We ran HSE06 on a nitrogen atom occupying an oxygen lattice site complexed with a hydrogen interstitial in β-Ga2O3 in C2/m (on the O site with 3 Ga neighbours at a mean 1.87 Å, net spin 1 μB at charge +1 and 0 μB at charge 0, in a metastable form at charge +1) (remark: one charge is never the lowest (negative U)) and found that its configuration coordinate displacement ΔQ for the +1/0 transition is 3.04 amu^½ Å and its maximum displacement of any atom between the q = +1 and q = 0 geometries is 0.20 angstrom.
We ran HISS on a germanium atom occupying an aluminum lattice site in alpha-Al2O3 (net spin 0 μB at charge +1 and 1 μB at charge 0) (remark: one charge is never the lowest (negative U)) and found that its configuration coordinate displacement ΔQ for the +1/0 transition is 1.93 amu^½ Å and its maximum displacement of any atom between the q = +1 and q = 0 geometries is 0.18 angstrom.
We ran HISS on a vanadium atom occupying a boron lattice site in zinc-blende BN (net spin 1 μB at charge +1 and 2 μB at charge 0) and found that its configuration coordinate displacement ΔQ for the +1/0 transition is 0.54 amu^½ Å and its maximum displacement of any atom between the q = +1 and q = 0 geometries is 0.05 angstrom.
We ran DD-r²SCAN on an aluminum atom occupying a silicon lattice site complexed with a carbon atom occupying a silicon lattice site in beta-Si3N4 in P6_3/m (net spin 1 μB at charge 0 and 0 μB at charge -1, in a metastable form at charge 0) and found that its configuration coordinate displacement ΔQ for the 0/-1 transition is 1.18 amu^½ Å and its maximum displacement of any atom between the q = 0 and q = -1 geometries is 0.12 angstrom.
When Sc on Si's site in Si2N2O in Cmc21 (net spin 2 μB at charge +1 and 1 μB at charge 0) is calculated with HSE06, the configuration coordinate displacement ΔQ for the +1/0 transition is 1.32 amu^½ Å and the maximum displacement of any atom between the q = +1 and q = 0 geometries is 0.15 angstrom.
We ran HSE06 on a boron-vacancy complex in cubic C in Fd-3m (net spin 1 μB at charge 0 and 2 μB at charge -1) and found that its configuration coordinate displacement ΔQ for the 0/-1 transition is 0.52 amu^½ Å and its maximum displacement of any atom between the q = 0 and q = -1 geometries is 0.11 angstrom.
We ran HSE06 on a substitutional gold dopant complexed with a carbon interstitial in diamond cubic Si in Fd-3m (net spin 1 μB at charge 0 and 0 μB at charge -1) (remark: the spin is unsure; the same atoms are lower as another defect; may be a broken-symmetry spin state) and found that its configuration coordinate displacement ΔQ for the 0/-1 transition is 1.32 amu^½ Å and its maximum displacement of any atom between the q = 0 and q = -1 geometries is 0.09 angstrom.
We ran HSE06+D3(BJ) on an O vacancy near the interface between amorphous HfO2 and monolayer MoS2, HfO2 on top (3.1 Å into the amorphous HfO2 from interface 1, at a site bonded to 3 Hf) (remark: one site in one model; one charge is only metastable; a lower structure may be missing; this method missed its lab check) and found that its configuration coordinate displacement ΔQ for the +2/+1 transition is 4.8 amu^½ Å.
We ran HISS on a barium atom occupying a hafnium lattice site complexed with an oxygen vacancy in monoclinic HfO2 in P2_1/c (on the O site with 3 Hf neighbours at a mean 2.08 Å, net spin 0 μB at charge 0 and 1 μB at charge -1) and found that its configuration coordinate displacement ΔQ for the 0/-1 transition is 4.21 amu^½ Å and its maximum displacement of any atom between the q = 0 and q = -1 geometries is 0.40 angstrom.
When a near-interface H interstitial at coherently strained Al0.5Ga0.5N on GaN(0001) (5.3 Å into the GaN from interface 1, the Ga face, (0001), of GaN against Al0.5Ga0.5N, bonded to 1 N at charge +1, bonded to 3 Ga at charge -1) is calculated with HSE06 (remark: one site in one model; one charge is only metastable; its depth differs with its charge; this method missed its lab check; includes rebonding), the configuration coordinate displacement ΔQ for the +1/0 transition is 7.5 amu^½ Å.
We ran r2SCAN on a zinc atom occupying an aluminum lattice site complexed with a hydrogen interstitial in 2H-AlN (net spin 1 μB at charge +1 and 0 μB at charge 0) (remark: one charge would lose its carrier to a band) and found that its configuration coordinate displacement ΔQ for the +1/0 transition is 0.92 amu^½ Å and its maximum displacement of any atom between the q = +1 and q = 0 geometries is 0.08 angstrom.
When a fluorine atom occupying an oxygen lattice site complexed with an oxygen vacancy in α-quartz SiO2 in P3_221 (net spin 0 μB at charge +3 and 1 μB at charge +2, in a metastable form at charge +3) is calculated with r2SCAN (remark: one charge is never the lowest (negative U); the pair isn't bound at some charges; an unsure charge correction), the configuration coordinate displacement ΔQ for the +3/+2 transition is 4.86 amu^½ Å and the maximum displacement of any atom between the q = +3 and q = +2 geometries is 0.77 angstrom.
When the O interstitial near the SiO2/4H-SiC(1-100) interface (0.0 Å into the 4H-SiC from interface 2, bonded to 2 Si at charge +1, bonded to 2 Si at charge -2) is calculated with HSE06 (remark: one site in one model; the defect moves or rebonds away from this site; this method missed its lab check; includes rebonding), the configuration coordinate displacement ΔQ for the 0/-2 transition is 8.3 amu^½ Å.
We ran DD-r²SCAN on an oxygen divacancy in ZrHfO4 in Pc (on the O site with 2 Hf + 2 Zr neighbours at a mean 2.19 Å and the O site with 2 Hf + 2 Zr neighbours at a mean 2.19 Å, net spin 1 μB at charge +1 and 0 μB at charge 0, in a metastable form at charge +1) and found that its configuration coordinate displacement ΔQ for the +1/0 transition is 2.70 amu^½ Å and its maximum displacement of any atom between the q = +1 and q = 0 geometries is 0.14 angstrom.
When a cobalt atom occupying a titanium lattice site in anatase TiO2 in I4_1/amd (net spin 1 μB at charge 0 and 2 μB at charge -1, in a metastable form at charge -1) is calculated with DD-r²SCAN (remark: the same atoms are lower as another defect; a lower electronic state was found), the configuration coordinate displacement ΔQ for the 0/-1 transition is 1.52 amu^½ Å and the maximum displacement of any atom between the q = 0 and q = -1 geometries is 0.13 angstrom.
We ran HSE06 on O-site N near the a-HfO2/a-In3GaZn2O8 interface (0.5 Å into the amorphous In3GaZn2O8 from interface 1, at a site bonded to 1 Ga + 1 Hf + 1 Zn) (remark: one site in one model; the glass itself may hold the carrier; includes a wider rearrangement of the stack; not converged with the cell's size; this method missed its lab check; includes rebonding) and found that its configuration coordinate displacement ΔQ for the +5/0 transition is 41.6 amu^½ Å.
We ran DD-r²SCAN on a nitrogen atom occupying an oxygen lattice site in cubic MgO in Fm-3m (net spin 0 μB at charge +3 and 1 μB at charge +2) (remark: it has rearranged away from the named sites; one charge is never the lowest (negative U)) and found that its configuration coordinate displacement ΔQ for the +3/+2 transition is 5.09 amu^½ Å and its maximum displacement of any atom between the q = +3 and q = +2 geometries is 0.85 angstrom.
We ran DD-r²SCAN on an arsenic atom occupying a silicon lattice site complexed with a silicon vacancy in 4H-SiC (on the hexagonal site of Si and the quasi-cubic site of Si, net spin 3 μB at charge 0 and 2 μB at charge -1, in a metastable form at charge -1) (remark: the same atoms are lower as another defect; the spin is unsure) and found that its configuration coordinate displacement ΔQ for the 0/-1 transition is 0.84 amu^½ Å and its maximum displacement of any atom between the q = 0 and q = -1 geometries is 0.08 angstrom.
We ran HSE06 on interstitial O near the interface of amorphous La2O3 on amorphous SiO2 (2.7 Å into the amorphous La2O3 from interface 1, bonded to 2 La + 1 O at charge 0, bonded to 3 La + 1 Si at charge -2) (remark: one site in one model; includes a wider rearrangement of the stack; the defect moves or rebonds away from this site; not converged with the cell's size; this method missed its lab check; includes rebonding) and found that its configuration coordinate displacement ΔQ for the 0/-2 transition is 12.1 amu^½ Å.
When extra O atom at an interstitial site near the amorphous ZrO2/amorphous SiO2 interface (0.4 Å into the amorphous ZrO2 from interface 1, bonded to 1 O + 1 Zr at charge +2, bonded to 1 Si + 1 Zr at charge -2) is calculated with HSE06 (remark: one site in one model; a metastable level; includes a wider rearrangement of the stack; not converged with the cell's size; this method missed its lab check; includes rebonding), the configuration coordinate displacement ΔQ for the 0/-1 transition is 14.9 amu^½ Å.
When a zinc atom occupying an indium lattice site complexed with an indium vacancy in bixbyite In2O3 in Ia-3 (on the In site with 6 O neighbours at a mean 2.18 Å and the In site with 6 O neighbours at a mean 2.19 Å, net spin 0 μB at charge -2 and 1 μB at charge -3, in a metastable form at charge -2) is calculated with HISS (remark: one charge is never the lowest (negative U); the pair isn't bound at some charges), the configuration coordinate displacement ΔQ for the -2/-3 transition is 7.62 amu^½ Å and the maximum displacement of any atom between the q = -2 and q = -3 geometries is 1.41 angstrom.
We ran HSE06 on an iridium atom occupying a zirconium lattice site in monoclinic ZrO2 in P2_1/c (net spin 2 μB at charge +1 and 1 μB at charge 0) (remark: the spin is unsure) and found that its configuration coordinate displacement ΔQ for the +1/0 transition is 1.64 amu^½ Å and its maximum displacement of any atom between the q = +1 and q = 0 geometries is 0.11 angstrom.
We ran HSE06+D3(BJ) on an O vacancy near the interface of amorphous Al2O3 on monolayer MoS2 (6.2 Å into the amorphous Al2O3 from interface 1, at a site bonded to 3 Al) (remark: one site in one model; one charge is only metastable; a nearby site is lower; a lower state of another sort isn't counted; includes a wider rearrangement of the stack; not converged with the cell's size; a lower structure may be missing; this method missed its lab check; includes rebonding) and found that its configuration coordinate displacement ΔQ for the +2/0 transition is 18.9 amu^½ Å.
When an arsenic vacancy complexed with a hydrogen interstitial in zinc-blende GaAs (net spin 0 μB at charge +2 and 1 μB at charge +1, in a metastable form at charge +1) is calculated with HSE06 (remark: one charge is never the lowest (negative U)), the configuration coordinate displacement ΔQ for the +2/+1 transition is 5.67 amu^½ Å and the maximum displacement of any atom between the q = +2 and q = +1 geometries is 0.60 angstrom.